{"formula": "stannite Cu2MgSnS4", "case": "copper vacancy defect (Vac_Cu)", "xc": "HSE06 hybrid DFT", "(0/-1) charge transition level above the VBM [eV]": 0.11, "(0/-1) charge transition level below the CBM [eV]": 1.37}
{"formula": "monoclinic HfO2", "case": "titanium on the hafnium site next to nitrogen in an interstitial position (Ti_Hf–N_i)", "xc": "PBE0", "remark": "Ti_Hf–N_i(-3) can rearrange into a lower defect; Ti_Hf–N_i can rearrange into a lower defect", "(-1/-3) charge transition level above the VBM [eV]": 3.98}